DFT results

When an isolated slab with 6 metal-atom layers built from bulk P21/c HfO$_{2}$ in the (010) orientation (O → NH substitution, 1 per 26 Å² on each side) is calculated with HSE06 on r²SCAN+rVV10 geometries (remark: this method missed its lab check; sensitive to the arrangement of H; the k-mesh can miss a band edge), the E$_{vac}$ − E$_{VBM}$(bulk) averaged over both surfaces is 7.83 eV.